Calculated properties

Q: What does DFT-LDA give for wurtzite ZnO with 8.33% Na and 8.33% Y on the cation sublattice (σ = 0, single SQS configuration, Zn40Na4Y4O48) (remark: not checked against measurements)?
A: The static dielectric tensor component ε11 = ε22 at constant strain (3 ∥ c) is 9.62 and the static k value along c at fixed strain is 11.54.

Q: What does DFT (PBEsol) give for wurtzite GaN with Mg on 8.33% of the cation sites and Zr on 8.33% of the cation sites ((0001) film at +2% biaxial strain, one quasi-random Ga40Mg4Zr4N48 cell) (remark: not checked against measurements)?
A: The static dielectric tensor component ε11 = ε22 at constant strain (3 ∥ c) is 11.40 and the static k value along c at fixed strain is 13.89.

Q: What does r2SCAN+rVV10 give for wurtzite AlN with Y on 33.3% of the cation sites ((0001) film at -1% biaxial strain, one quasi-random Al32Y16N48 cell) (remark: not checked against measurements)?
A: The static dielectric tensor component ε11 = ε22 at constant strain (3 ∥ c) is 10.32 and the static k value along c at fixed strain is 13.17.

Q: What does HSE06 hybrid DFT give for B-substituted wurtzite GaN (16.7% cation-site substitution) (σ = 0, single SQS configuration, Ga40B8N48) (remark: not checked against measurements)?
A: The static dielectric tensor component ε11 = ε22 at constant strain (3 ∥ c) is 9.60 and the static k value along c at fixed strain is 11.25.

Q: What does r2SCAN meta-GGA give for hexagonal wurtzite AlN with a cation-site Hf fraction of 8.33% and an anion-site C fraction of 8.33% (σ = 0, single SQS configuration, Al44Hf4C4N44)?
A: The static dielectric tensor component ε11 = ε22 at constant strain (3 ∥ c) is 8.63 and the static k value along c at fixed strain is 13.31.

Q: What does HSE06 hybrid DFT give for wurtzite Ga0.75Sc0.25N with Y on 16.7% of the cation sites (stress-free, one quasi-random Ga28Sc12Y8N48 cell) (remark: not checked against measurements)?
A: The static dielectric tensor component ε11 = ε22 at constant strain (3 ∥ c) is 11.01 and the static k value along c at fixed strain is 14.97.

Task: estimate the DFT-LDA result for Zn0.67Mg0.33O (wurtzite), Sn content 4.17% of cation sites, compensating cation vacancies 4.17% of cation sites (σ = 0, single SQS configuration, Zn28Mg16Sn2O48) (remark: not checked against measurements).
Answer: static dielectric tensor component ε11 = ε22 at constant strain (3 ∥ c) 7.61 and static k value along c at fixed strain 11.49

Q: What does DFT (PBEsol) give for Lu-substituted wurtzite AlN (25% cation-site substitution) (σ = 0, single SQS configuration, Al36Lu12N48)?
A: The static dielectric tensor component ε11 = ε22 at constant strain (3 ∥ c) is 9.51 and the static k value along c at fixed strain is 12.17.

Task: estimate the r2SCAN meta-GGA result for wurtzite Al0.67Sc0.33N with Lu on 16.7% of the cation sites (stress-free, one quasi-random Al24Sc16Lu8N48 cell).
Answer: static dielectric tensor component ε11 = ε22 at constant strain (3 ∥ c) 10.15 and static k value along c at fixed strain 15.21

Q: What does r2SCAN meta-GGA give for Ca-substituted wurtzite ZnO (8.33% cation-site substitution) ((0001) growth plane, +2% biaxial strain, disorder represented by a single quasi-random Zn44Ca4O48 supercell) (remark: not checked against measurements)?
A: The static dielectric tensor component ε11 = ε22 at constant strain (3 ∥ c) is 9.08 and the static k value along c at fixed strain is 10.54.

Task: estimate the DFT-LDA result for wurtzite Al0.83Sc0.17N with Ga on 16.7% of the cation sites (stress-free, one quasi-random Al32Sc8Ga8N48 cell).
Answer: static dielectric tensor component ε11 = ε22 at constant strain (3 ∥ c) 9.25 and static k value along c at fixed strain 11.42

Q: What does DFT-LDA give for wurtzite AlN doped with Y (8.33% of all cation sites), with the dopants restricted to alternating c-planes (no applied stress or strain, modeled with an Al44Y4N48 cell)?
A: The static dielectric tensor component ε11 = ε22 at constant strain (3 ∥ c) is 8.84 and the static k value along c at fixed strain is 10.36.

Task: estimate the r2SCAN meta-GGA result for wurtzite AlN with 25% Zn and 25% Hf on the cation sublattice (σ = 0, single SQS configuration, Al24Zn12Hf12N48).
Answer: static dielectric tensor component ε11 = ε22 at constant strain (3 ∥ c) 10.36 and static k value along c at fixed strain 16.84

Task: estimate the DFT (PBEsol) result for Sc-substituted wurtzite GaN (8.33% cation-site substitution) (σ = 0, single SQS configuration, Ga44Sc4N48) (remark: not checked against measurements).
Answer: static dielectric tensor component ε11 = ε22 at constant strain (3 ∥ c) 10.41 and static k value along c at fixed strain 11.75

Q: What does DFT-LDA give for ZnO (wurtzite), La content 8.33% of cation sites, compensating cation vacancies 4.17% of cation sites (σ = 0, single SQS configuration, Zn42La4O48) (remark: not checked against measurements)?
A: The static dielectric tensor component ε11 = ε22 at constant strain (3 ∥ c) is 12.34 and the static k value along c at fixed strain is 11.31.

Task: estimate the r2SCAN+rVV10 result for La-substituted wurtzite GaN (8.33% cation-site substitution) ((0001) growth plane, -3% biaxial strain, disorder represented by a single quasi-random Ga44La4N48 supercell) (remark: not checked against measurements).
Answer: static dielectric tensor component ε11 = ε22 at constant strain (3 ∥ c) 10.52 and static k value along c at fixed strain 12.11

Q: What does DFT (PBEsol) give for wurtzite ZnO with 6.25% uncompensated vacancies on the oxygen sublattice (no applied stress or strain, modeled with a Zn48O45 cell) (remark: not checked against measurements)?
A: The static dielectric tensor component ε11 = ε22 at constant strain (3 ∥ c) is 10.44 and the static k value along c at fixed strain is 11.27.

Task: estimate the DFT (PBEsol) result for Lu-substituted wurtzite Al0.75Sc0.25N (4.17% cation-site substitution) (σ = 0, single SQS configuration, Al34Sc12Lu2N48).
Answer: static dielectric tensor component ε11 = ε22 at constant strain (3 ∥ c) 9.80 and static k value along c at fixed strain 13.18

Q: What does HSE06 hybrid DFT give for wurtzite Al0.75Sc0.25N with B on 2.08% of the cation sites (stress-free, one quasi-random Al35Sc12BN48 cell)?
A: The static dielectric tensor component ε11 = ε22 at constant strain (3 ∥ c) is 9.08 and the static k value along c at fixed strain is 12.10.

Q: What does DFT-LDA give for Y-substituted wurtzite Al0.75Sc0.25N (8.33% cation-site substitution) ((0001) growth plane, -1% biaxial strain, disorder represented by a single quasi-random Al32Sc12Y4N48 supercell) (remark: not checked against measurements)?
A: The static dielectric tensor component ε11 = ε22 at constant strain (3 ∥ c) is 9.99 and the static k value along c at fixed strain is 13.31.

Q: What does DFT (PBEsol) give for wurtzite AlN with 8.33% Zn and 8.33% Zr on the cation sublattice ((0001) growth plane, -1% biaxial strain, disorder represented by a single quasi-random Al40Zn4Zr4N48 supercell) (remark: not checked against measurements)?
A: The static dielectric tensor component ε11 = ε22 at constant strain (3 ∥ c) is 9.26 and the static k value along c at fixed strain is 12.25.

Task: estimate the DFT-LDA result for wurtzite AlN with 12.5% Be and 12.5% Ge on the cation sublattice (σ = 0, single SQS configuration, Al36Be6Ge6N48).
Answer: static dielectric tensor component ε11 = ε22 at constant strain (3 ∥ c) 8.81 and static k value along c at fixed strain 10.29

Q: What does HSE06 hybrid DFT give for wurtzite Al0.67Sc0.33N with Zn on 18.8% of the cation sites and compensating vacancies on 6.25% of the N sites (σ = 0, single SQS configuration, Al23Sc16Zn9N45)?
A: The static dielectric tensor component ε11 = ε22 at constant strain (3 ∥ c) is 9.32 and the static k value along c at fixed strain is 14.08.

Q: What does r2SCAN meta-GGA give for wurtzite AlN doped with La (25% of all cation sites), with the dopants restricted to alternating c-planes (no applied stress or strain, modeled with an Al36La12N48 cell)?
A: The static dielectric tensor component ε11 = ε22 at constant strain (3 ∥ c) is 13.53 and the static k value along c at fixed strain is 12.80.

Q: What does r2SCAN+rVV10 give for wz-ZnO ((0001) film, equibiaxial strain +1% (tensile positive)) (remark: not checked against measurements)?
A: The static dielectric tensor component ε11 = ε22 at constant strain (3 ∥ c) is 8.90 and the static k value along c at fixed strain is 9.77.

Task: estimate the r2SCAN+rVV10 result for wurtzite GaN with Y on 16.7% of the cation sites ((0001) film at -3% biaxial strain, one quasi-random Ga40Y8N48 cell) (remark: not checked against measurements).
Answer: static dielectric tensor component ε11 = ε22 at constant strain (3 ∥ c) 10.22 and static k value along c at fixed strain 11.72

Task: estimate the r2SCAN+rVV10 result for Ga-substituted wurtzite Al0.75Sc0.25N (16.7% cation-site substitution) ((0001) growth plane, -2% biaxial strain, disorder represented by a single quasi-random Al28Sc12Ga8N48 supercell) (remark: not checked against measurements).
Answer: static dielectric tensor component ε11 = ε22 at constant strain (3 ∥ c) 9.11 and static k value along c at fixed strain 11.05

Q: What does r2SCAN meta-GGA give for wurtzite AlN with Yb on 25% of the cation sites (stress-free, one quasi-random Al36Yb12N48 cell)?
A: The static dielectric tensor component ε11 = ε22 at constant strain (3 ∥ c) is 9.14 and the static k value along c at fixed strain is 11.72.

Q: What does DFT (PBEsol) give for La-substituted wurtzite Al0.75Sc0.25N (16.7% cation-site substitution) ((0001) growth plane, +3% biaxial strain, disorder represented by a single quasi-random Al28Sc12La8N48 supercell) (remark: not checked against measurements)?
A: The static dielectric tensor component ε11 = ε22 at constant strain (3 ∥ c) is 14.06 and the static k value along c at fixed strain is 19.05.

Q: What does DFT-LDA give for Sb-substituted wurtzite AlN (33.3% cation-site substitution) (σ = 0, single SQS configuration, Al32Sb16N48) (remark: the gap is narrow, which makes responses unsure; linear only in small fields)?
A: The static dielectric tensor component ε11 = ε22 at constant strain (3 ∥ c) is 33.31 and the static k value along c at fixed strain is 32.61.

Task: estimate the DFT-LDA result for wurtzite AlN with 16.7% Mg and 16.7% Zr on the cation sublattice ((0001) growth plane, +2% biaxial strain, disorder represented by a single quasi-random Al32Mg8Zr8N48 supercell) (remark: not checked against measurements).
Answer: static dielectric tensor component ε11 = ε22 at constant strain (3 ∥ c) 10.09 and static k value along c at fixed strain 15.39

Task: estimate the DFT-LDA result for Sc-substituted wurtzite GaN (33.3% cation-site substitution) (σ = 0, single SQS configuration, Ga32Sc16N48) (remark: not checked against measurements).
Answer: static dielectric tensor component ε11 = ε22 at constant strain (3 ∥ c) 10.95 and static k value along c at fixed strain 13.53